Relaxed structures from a DFT study of COOH adsorbed on Mo(110) precovered with 1.7 C6H6 per nm²

They can include metastable forms and reference structures, such as a clean host or a free molecule. Learned potentials proposed many of the starting structures, and made any amorphous part.

A slab (C19H19Mo100O2), relaxed in rev-vdW-DF2 with the first 50 atoms held:
140
Lattice="13.6343 0 0 -4.5448 12.8545 0 0 0 22.5" pbc="T T F"
Mo 0 0 6
Mo 2.727 0 6
Mo 5.454 0 6
Mo 8.181 0 6
Mo 10.907 0 6
Mo -0.909 2.571 6
Mo 1.818 2.571 6
Mo 4.545 2.571 6
Mo 7.272 2.571 6
Mo 9.998 2.571 6
Mo -1.818 5.142 6
Mo 0.909 5.142 6
Mo 3.636 5.142 6
Mo 6.363 5.142 6
Mo 9.089 5.142 6
Mo -2.727 7.713 6
Mo 0 7.713 6
Mo 2.727 7.713 6
Mo 5.454 7.713 6
Mo 8.181 7.713 6
Mo -3.636 10.284 6
Mo -0.909 10.284 6
Mo 1.818 10.284 6
Mo 4.545 10.284 6
Mo 7.272 10.284 6
Mo 0.909 1.286 8.226
Mo 3.636 1.286 8.226
Mo 6.363 1.286 8.226
Mo 9.089 1.286 8.226
Mo 11.816 1.286 8.226
Mo 0 3.856 8.226
Mo 2.727 3.856 8.226
Mo 5.454 3.856 8.226
Mo 8.181 3.856 8.226
Mo 10.907 3.856 8.226
Mo -0.909 6.427 8.226
Mo 1.818 6.427 8.226
Mo 4.545 6.427 8.226
Mo 7.272 6.427 8.226
Mo 9.999 6.427 8.226
Mo -1.818 8.998 8.226
Mo 0.909 8.998 8.226
Mo 3.636 8.998 8.226
Mo 6.363 8.998 8.226
Mo 9.089 8.998 8.226
Mo -2.727 11.569 8.226
Mo 0 11.569 8.226
Mo 2.727 11.569 8.226
Mo 5.454 11.569 8.226
Mo 8.181 11.569 8.226
Mo 0.019 0.006 10.45
Mo 4.552 2.564 10.434
Mo 9.998 2.558 10.439
Mo -1.813 5.14 10.434
Mo 0.886 5.139 10.431
Mo 0.02 7.709 10.45
Mo 8.161 7.715 10.45
Mo 4.572 10.297 10.447
Mo 7.287 10.281 10.446
Mo 8.16 0.017 10.459
Mo 1.811 2.569 10.471
Mo 7.261 2.589 10.465
Mo 12.708 2.564 10.458
Mo 3.647 5.129 10.459
Mo 9.098 5.128 10.469
Mo 6.374 5.153 10.451
Mo 2.737 7.706 10.464
Mo 5.454 7.708 10.451
Mo 10.905 7.717 10.474
Mo -3.636 10.296 10.457
Mo -0.895 10.272 10.464
Mo 1.83 10.272 10.46
Mo -1.81 12.836 10.45
Mo 6.384 12.845 10.474
Mo 0.895 12.852 10.457
Mo 0.915 1.26 12.562
Mo 9.115 1.285 12.567
Mo 11.838 1.274 12.59
Mo 8.185 3.824 12.591
Mo 2.709 3.868 12.568
Mo 1.837 6.371 12.592
Mo 7.285 6.42 12.582
Mo 9.96 6.43 12.579
Mo 4.551 6.453 12.65
Mo -1.771 8.988 12.572
Mo 0.908 8.989 12.631
Mo 3.663 9.023 12.603
Mo 0.052 11.541 12.592
Mo -2.695 11.554 12.583
Mo 2.752 11.568 12.591
Mo 5.408 11.599 12.601
Mo 3.663 1.269 12.686
Mo 0.021 3.825 12.737
Mo 5.45 3.849 12.684
Mo 10.922 3.853 12.682
Mo -0.908 6.387 12.682
Mo 6.4 9.014 12.675
Mo 9.143 8.974 12.747
Mo 8.19 11.556 12.684
Mo 6.381 1.26 12.755
C 3.325 7.287 14.226
O 2.208 8.095 14.184
C 3.86 3.096 14.608
C 11.082 5.57 14.61
C 6.602 10.779 14.612
C 12.113 3.329 14.829
C 4.879 0.854 14.888
C 6.204 1.449 14.941
C 3.697 1.665 14.87
C 6.313 2.899 14.862
H 2.977 3.725 14.856
C 5.148 3.735 14.874
C -0.197 3.932 14.934
C 10.928 4.141 14.867
C -0.102 5.379 14.913
C -1.263 6.21 14.876
H 10.185 6.183 14.855
C 7.615 8.538 14.882
C 8.943 9.126 14.935
C 6.439 9.349 14.869
C 9.057 10.575 14.863
H 5.712 11.404 14.859
C 7.892 11.411 14.873
H 12.023 2.285 15.158
H 7.262 3.339 15.197
H 7.518 7.497 15.213
H -3.626 11.011 15.195
H 0.244 12.672 15.231
H 2.783 1.296 15.339
H 10.02 3.757 15.336
H 5.182 4.724 15.336
H 0.837 5.819 15.263
H -1.229 7.205 15.326
H 5.515 8.968 15.307
H 7.936 12.398 15.336
H 7.009 0.888 15.421
H 0.594 3.366 15.432
H 9.745 8.568 15.422
O 3.695 7.051 15.53
H 3.083 7.552 16.112

A slab (C19H19Mo100O2), relaxed in rev-vdW-DF2 with the first 50 atoms held:
140
Lattice="13.6343 0 0 -4.5448 12.8545 0 0 0 22.5" pbc="T T F"
Mo 0 0 6
Mo 2.727 0 6
Mo 5.454 0 6
Mo 8.181 0 6
Mo 10.907 0 6
Mo -0.909 2.571 6
Mo 1.818 2.571 6
Mo 4.545 2.571 6
Mo 7.272 2.571 6
Mo 9.998 2.571 6
Mo -1.818 5.142 6
Mo 0.909 5.142 6
Mo 3.636 5.142 6
Mo 6.363 5.142 6
Mo 9.089 5.142 6
Mo -2.727 7.713 6
Mo 0 7.713 6
Mo 2.727 7.713 6
Mo 5.454 7.713 6
Mo 8.181 7.713 6
Mo -3.636 10.284 6
Mo -0.909 10.284 6
Mo 1.818 10.284 6
Mo 4.545 10.284 6
Mo 7.272 10.284 6
Mo 0.909 1.286 8.226
Mo 3.636 1.286 8.226
Mo 6.363 1.286 8.226
Mo 9.089 1.286 8.226
Mo 11.816 1.286 8.226
Mo 0 3.856 8.226
Mo 2.727 3.856 8.226
Mo 5.454 3.856 8.226
Mo 8.181 3.856 8.226
Mo 10.907 3.856 8.226
Mo -0.909 6.427 8.226
Mo 1.818 6.427 8.226
Mo 4.545 6.427 8.226
Mo 7.272 6.427 8.226
Mo 9.999 6.427 8.226
Mo -1.818 8.998 8.226
Mo 0.909 8.998 8.226
Mo 3.636 8.998 8.226
Mo 6.363 8.998 8.226
Mo 9.089 8.998 8.226
Mo -2.727 11.569 8.226
Mo 0 11.569 8.226
Mo 2.727 11.569 8.226
Mo 5.454 11.569 8.226
Mo 8.181 11.569 8.226
Mo 10.913 0.01 10.42
Mo -0.905 2.573 10.441
Mo 4.549 2.565 10.436
Mo 0.9 5.141 10.428
Mo 6.372 5.154 10.435
Mo 2.704 7.673 10.395
Mo 8.171 7.704 10.441
Mo -3.629 10.284 10.441
Mo -1.805 12.848 10.431
Mo 0.01 0.001 10.472
Mo 8.171 0.009 10.492
Mo 1.824 2.563 10.477
Mo 7.263 2.593 10.454
Mo 10.013 2.557 10.458
Mo -1.797 5.142 10.455
Mo 3.641 5.129 10.459
Mo 9.112 5.13 10.486
Mo -0.027 7.726 10.479
Mo 5.442 7.718 10.469
Mo 10.883 7.719 10.46
Mo -0.907 10.303 10.465
Mo 1.835 10.26 10.468
Mo 4.55 10.302 10.45
Mo 7.277 10.286 10.463
Mo 0.901 12.84 10.473
Mo 0.942 1.264 12.572
Mo 9.113 1.342 12.55
Mo 2.706 3.909 12.581
Mo 8.159 3.874 12.58
Mo -0.902 6.421 12.571
Mo 1.843 6.432 12.571
Mo 9.992 6.444 12.583
Mo 4.551 6.462 12.586
Mo 7.248 6.451 12.578
Mo 0.941 8.98 12.587
Mo 6.354 8.998 12.6
Mo 0.052 11.536 12.581
Mo 5.497 11.54 12.639
Mo 8.119 11.577 12.582
Mo 3.663 1.299 12.688
Mo 6.389 1.26 12.739
Mo 11.827 1.297 12.683
Mo -0.006 3.851 12.697
Mo 5.457 3.859 12.676
Mo 10.897 3.884 12.745
Mo 3.623 8.963 12.653
Mo 9.087 9.002 12.686
Mo -2.726 11.547 12.68
Mo 2.758 11.613 12.669
Mo -1.784 8.996 12.753
C 4.408 10.036 14.302
O 4.16 11.366 14.35
C -0.243 2.079 14.636
C 3.907 3.104 14.616
C 9.253 10.707 14.61
C 6.367 2.922 14.841
C 4.949 0.874 14.881
H 0.635 1.458 14.902
C 6.271 1.471 14.925
C 12.094 1.452 14.881
C 3.754 1.67 14.873
C 10.932 2.29 14.851
C -0.082 3.511 14.886
H 3.028 3.732 14.875
C 5.195 3.743 14.87
C 11.04 3.742 14.925
C -1.262 4.327 14.865
C 10.264 8.463 14.856
C -2.041 9.054 14.935
C 9.09 9.282 14.881
C -1.93 10.5 14.891
C -3.088 11.346 14.865
H 8.36 11.319 14.864
H 9.983 1.849 15.181
H 7.314 3.375 15.165
H -1.165 5.365 15.204
H 10.167 7.419 15.18
H 0.335 12.695 15.234
H 5.236 4.742 15.306
H 8.167 8.911 15.33
H -0.987 10.921 15.252
H 12.033 0.475 15.361
H 7.076 0.911 15.409
H 2.869 1.304 15.396
H 0.814 3.885 15.383
H 10.245 4.301 15.423
H -1.239 8.487 15.413
H 4.995 8.634 15.418
H -3.053 12.307 15.382
O 4.911 9.607 15.503

A slab (C19H19Mo100O2), relaxed in rev-vdW-DF2 with the first 50 atoms held:
140
Lattice="13.6343 0 0 -4.5448 12.8545 0 0 0 22.5" pbc="T T F"
Mo 0 0 6
Mo 2.727 0 6
Mo 5.454 0 6
Mo 8.181 0 6
Mo 10.907 0 6
Mo -0.909 2.571 6
Mo 1.818 2.571 6
Mo 4.545 2.571 6
Mo 7.272 2.571 6
Mo 9.998 2.571 6
Mo -1.818 5.142 6
Mo 0.909 5.142 6
Mo 3.636 5.142 6
Mo 6.363 5.142 6
Mo 9.089 5.142 6
Mo -2.727 7.713 6
Mo 0 7.713 6
Mo 2.727 7.713 6
Mo 5.454 7.713 6
Mo 8.181 7.713 6
Mo -3.636 10.284 6
Mo -0.909 10.284 6
Mo 1.818 10.284 6
Mo 4.545 10.284 6
Mo 7.272 10.284 6
Mo 0.909 1.286 8.226
Mo 3.636 1.286 8.226
Mo 6.363 1.286 8.226
Mo 9.089 1.286 8.226
Mo 11.816 1.286 8.226
Mo 0 3.856 8.226
Mo 2.727 3.856 8.226
Mo 5.454 3.856 8.226
Mo 8.181 3.856 8.226
Mo 10.907 3.856 8.226
Mo -0.909 6.427 8.226
Mo 1.818 6.427 8.226
Mo 4.545 6.427 8.226
Mo 7.272 6.427 8.226
Mo 9.999 6.427 8.226
Mo -1.818 8.998 8.226
Mo 0.909 8.998 8.226
Mo 3.636 8.998 8.226
Mo 6.363 8.998 8.226
Mo 9.089 8.998 8.226
Mo -2.727 11.569 8.226
Mo 0 11.569 8.226
Mo 2.727 11.569 8.226
Mo 5.454 11.569 8.226
Mo 8.181 11.569 8.226
Mo 0.021 0 10.45
Mo 5.435 0.005 10.441
Mo 4.557 2.573 10.437
Mo -1.818 5.139 10.446
Mo 6.379 5.153 10.432
Mo 2.726 7.696 10.446
Mo 4.552 10.278 10.431
Mo 7.241 10.252 10.392
Mo 2.716 0.007 10.473
Mo 8.181 0.007 10.472
Mo 1.833 2.588 10.452
Mo 7.27 2.585 10.464
Mo 10.008 2.559 10.456
Mo 12.724 2.571 10.472
Mo 3.657 5.135 10.466
Mo 9.106 5.121 10.468
Mo 0.898 5.154 10.457
Mo -2.717 7.709 10.46
Mo -0.004 7.72 10.453
Mo 5.433 7.703 10.462
Mo 8.177 7.715 10.464
Mo -0.924 10.294 10.47
Mo 1.822 10.274 10.454
Mo 9.986 10.294 10.458
Mo 6.384 12.846 10.451
Mo 11.827 1.25 12.589
Mo 0.895 1.294 12.628
Mo 9.123 1.265 12.565
Mo 8.166 3.828 12.572
Mo 2.699 3.893 12.592
Mo 1.855 6.441 12.554
Mo 4.573 6.429 12.595
Mo 7.284 6.422 12.556
Mo -1.846 9.05 12.573
Mo 0.896 8.993 12.576
Mo 9.122 9.006 12.58
Mo 8.179 11.531 12.6
Mo 0.001 11.563 12.579
Mo 2.681 11.568 12.579
Mo 3.725 1.321 12.669
Mo 6.412 1.251 12.742
Mo 0.033 3.835 12.651
Mo 10.915 3.835 12.73
Mo 5.465 3.87 12.672
Mo -0.904 6.448 12.719
Mo 9.994 6.424 12.653
Mo 3.642 9.004 12.669
Mo 5.477 11.525 12.673
Mo -2.678 11.594 12.695
Mo 6.389 8.98 12.75
C 8.81 12.736 14.226
O -3.468 12.85 14.36
C 3.908 3.095 14.607
C 3.783 10.714 14.589
C 6.37 2.926 14.817
C -1.197 3.848 14.784
C -0.376 5.053 14.794
C 10.39 5.246 14.792
C 11.213 6.45 14.789
C 4.783 8.461 14.827
H 2.89 11.338 14.832
C 4.955 0.875 14.913
C 6.273 1.473 14.933
C 3.767 1.665 14.867
H 3.012 3.712 14.854
C 5.191 3.748 14.857
C 11.005 3.947 14.94
C -0.99 6.347 14.937
C 6.111 9.053 14.945
C 3.61 9.289 14.856
C 6.226 10.493 14.94
C 5.08 11.343 14.864
H -0.74 2.918 15.128
H 7.316 3.377 15.149
H 0.657 4.962 15.138
H 9.36 5.343 15.148
H 10.755 7.379 15.138
H 4.678 7.418 15.153
H 0.323 12.691 15.247
H 2.833 1.263 15.263
H 5.226 4.731 15.328
H 2.686 8.919 15.305
H 7.161 10.924 15.299
H 5.124 12.332 15.326
O 12.692 0.31 15.369
H 7.084 0.936 15.432
H 10.468 3.147 15.449
H -0.443 7.154 15.424
H 6.904 8.473 15.422
H 13.38 0.625 15.996

A slab (C19H19Mo100O2), relaxed in rev-vdW-DF2 with the first 50 atoms held:
140
Lattice="13.6343 0 0 -4.5448 12.8545 0 0 0 22.5" pbc="T T F"
Mo 0 0 6
Mo 2.727 0 6
Mo 5.454 0 6
Mo 8.181 0 6
Mo 10.907 0 6
Mo -0.909 2.571 6
Mo 1.818 2.571 6
Mo 4.545 2.571 6
Mo 7.272 2.571 6
Mo 9.998 2.571 6
Mo -1.818 5.142 6
Mo 0.909 5.142 6
Mo 3.636 5.142 6
Mo 6.363 5.142 6
Mo 9.089 5.142 6
Mo -2.727 7.713 6
Mo 0 7.713 6
Mo 2.727 7.713 6
Mo 5.454 7.713 6
Mo 8.181 7.713 6
Mo -3.636 10.284 6
Mo -0.909 10.284 6
Mo 1.818 10.284 6
Mo 4.545 10.284 6
Mo 7.272 10.284 6
Mo 0.909 1.286 8.226
Mo 3.636 1.286 8.226
Mo 6.363 1.286 8.226
Mo 9.089 1.286 8.226
Mo 11.816 1.286 8.226
Mo 0 3.856 8.226
Mo 2.727 3.856 8.226
Mo 5.454 3.856 8.226
Mo 8.181 3.856 8.226
Mo 10.907 3.856 8.226
Mo -0.909 6.427 8.226
Mo 1.818 6.427 8.226
Mo 4.545 6.427 8.226
Mo 7.272 6.427 8.226
Mo 9.999 6.427 8.226
Mo -1.818 8.998 8.226
Mo 0.909 8.998 8.226
Mo 3.636 8.998 8.226
Mo 6.363 8.998 8.226
Mo 9.089 8.998 8.226
Mo -2.727 11.569 8.226
Mo 0 11.569 8.226
Mo 2.727 11.569 8.226
Mo 5.454 11.569 8.226
Mo 8.181 11.569 8.226
Mo 0.02 0.007 10.449
Mo 4.553 2.564 10.434
Mo 9.998 2.558 10.438
Mo -1.812 5.14 10.434
Mo 0.887 5.139 10.431
Mo 0.021 7.709 10.45
Mo 8.162 7.715 10.45
Mo 4.573 10.297 10.448
Mo 7.287 10.281 10.446
Mo -1.81 12.836 10.45
Mo 8.161 0.016 10.459
Mo 1.812 2.569 10.471
Mo 7.261 2.589 10.465
Mo 12.709 2.565 10.457
Mo 3.647 5.129 10.46
Mo 9.099 5.128 10.468
Mo 6.374 5.152 10.452
Mo -2.729 7.716 10.474
Mo 2.738 7.705 10.464
Mo 5.455 7.708 10.452
Mo -3.635 10.296 10.457
Mo -0.894 10.272 10.464
Mo 1.831 10.272 10.46
Mo 6.384 12.845 10.473
Mo 0.895 12.852 10.457
Mo 0.916 1.262 12.561
Mo 9.116 1.286 12.567
Mo 11.839 1.276 12.59
Mo 8.187 3.824 12.591
Mo 2.711 3.869 12.568
Mo 1.839 6.371 12.592
Mo 7.286 6.42 12.582
Mo 9.962 6.431 12.579
Mo -1.769 8.988 12.572
Mo 0.909 8.989 12.631
Mo 3.665 9.024 12.604
Mo 0.053 11.542 12.592
Mo -2.695 11.553 12.584
Mo 2.753 11.568 12.591
Mo 5.411 11.601 12.602
Mo 3.663 1.267 12.684
Mo 0.023 3.825 12.736
Mo 5.451 3.847 12.686
Mo 10.923 3.853 12.682
Mo -0.907 6.386 12.684
Mo 4.553 6.454 12.651
Mo 6.405 9.015 12.677
Mo 9.144 8.973 12.746
Mo 8.191 11.56 12.682
Mo 6.383 1.26 12.754
C 3.328 7.288 14.227
O 2.212 8.098 14.185
C 3.866 3.096 14.609
C 11.088 5.572 14.61
C 6.617 10.794 14.613
C 12.116 3.329 14.827
C 4.875 0.849 14.885
C 6.202 1.438 14.941
C 3.696 1.665 14.868
C 6.317 2.887 14.864
H 2.986 3.729 14.859
C 5.157 3.729 14.876
C -0.193 3.93 14.934
C 10.931 4.143 14.866
C -0.096 5.377 14.913
C -1.257 6.21 14.878
H 10.192 6.186 14.856
C 7.633 8.555 14.888
C 8.959 9.143 14.934
C 6.455 9.364 14.871
C 9.073 10.592 14.854
H 5.727 11.418 14.861
C 7.907 11.427 14.871
H 12.025 2.285 15.157
H 7.268 3.322 15.197
H 7.536 7.515 15.222
H -3.609 11.03 15.182
H 0.235 12.667 15.228
H 2.781 1.3 15.338
H 10.024 3.761 15.337
H 5.196 4.717 15.34
H 0.843 5.816 15.262
H -1.221 7.205 15.328
H 5.533 8.984 15.313
H 7.952 12.415 15.333
H 7.005 0.872 15.419
H 0.597 3.363 15.431
H 9.764 8.586 15.42
O 3.698 7.052 15.531
H 3.084 7.553 16.112
